{"compound": "AuInSn₂", "space_group": "P4mm", "method": "LDA", "V/N [Å³/atom]": 22.6}
{"compound": "KAlS2", "space_group": "R-3m", "method": "WC", "enthalpy of formation [eV/atom]": -1.34}
{"compound": "Na₂HfSO₆", "space_group": "R3̄", "method": "r2SCAN", "calculated band gap Eg [eV]": 3.61}
{"compound": "InGaN2", "space_group": "P3m1", "method": "PBEsol", "remark": "without LO-TO splitting", "highest-frequency Γ mode without LO–TO splitting [cm^-1]": 646}
{"compound": "Co₂Ni₂GeSi", "space_group": "P4mm", "method": "LDA", "DOS within ~0.2 eV of EF [states/eV per atom]": 1.201, "maximum site-projected spin moment [μB]": 0.000}
{"compound": "BaTa₂O₆", "space_group": "C2/m", "method": "rVV10", "calculated band gap Eg [eV]": 4.06, "expt.": "BaTa2O6 (orthorhombic): band gap 4.1 eV"}
{"compound": "NbPt4", "space_group": "I4/m", "method": "PBEsol", "remark": "without LO-TO splitting", "highest-frequency Γ mode without LO–TO splitting [cm^-1]": 180}
{"compound": "KLu₂FeSe₆", "space_group": "R3̄", "method": "r2SCAN+rVV10", "net spin moment [μB per atom]": 0.33}
{"compound": "AlIn3O4F4", "space_group": "P3m1", "method": "PBEsol", "G_Hill [GPa]": 34.51, "aggregate Young's modulus Y (VRH) [GPa]": 94.31, "largest normal-mode wavenumber at the simulation cell's Brillouin-zone center [cm^-1]": 672.6, "isotropic Poisson ratio (VRH)": 0.367, "polycrystalline P-wave velocity [km s⁻¹]": 5.756, "transverse elastic wave velocity in the polycrystal [km s⁻¹]": 2.642}
{"compound": "TiNbSiC", "space_group": "P6̄m2", "method": "PET-OMat-S (machine-learned potential)", "elastic stiffness constant C44 [GPa]": 146.7, "isotropic Poisson ratio (VRH)": 0.245, "polycrystalline P-wave velocity [km s⁻¹]": 7.695, "transverse elastic wave velocity in the polycrystal [km s⁻¹]": 4.471, "Debye temperature from elastic constants [K]": 620.2}
{"compound": "InGaAl₂N₄", "space_group": "C2/m", "system": "at p = 5 GPa", "method": "GW (G₀W₀@HSE06)", "calculated band gap Eg [eV]": 3.85}
{"compound": "Cu₄Si", "space_group": "I4/m", "system": "+0.75% uniaxial strain parallel to [001]", "method": "HISS", "DOS within ~0.2 eV of EF [states/eV per atom]": 0.166, "strain energy per atom [meV atom⁻¹]": 0.240, "σ_uniaxial (tensile > 0) [GPa]": 0.990}
{"compound": "NiGe₂", "space_group": "Pnnm", "system": "fixed PtGe₂ cell", "method": "WC", "DOS within ~0.2 eV of EF [states/eV per atom]": 0.512}
{"compound": "BaCdOPo", "space_group": "P6₃mc", "method": "r2SCAN", "lattice parameter a [Å]": 4.506, "lattice parameter c [Å]": 13.50, "calculated density [g cm⁻³]": 6.641, "average nearest-neighbor distance ⟨dNN⟩ [Å]": 2.453, "smallest first-neighbour distance of barium [Å]": 2.657, "maximum distance from Ba to its first-shell neighbors [Å]": 2.657}
{"compound": "Y₂Pt₃PdSi₂", "space_group": "P3m1", "system": "fixed Y₂Pt₃PdGa₂ cell", "method": "PBEsol", "intrinsic resistivity at 300 K [μΩ-cm]": 20.8}
{"compound": "Cu₂ZnGeTe₄", "space_group": "I4̄2m", "system": "+1.5% uniaxial strain parallel to [100]", "method": "SG4", "V/N [Å³/atom]": 26.6}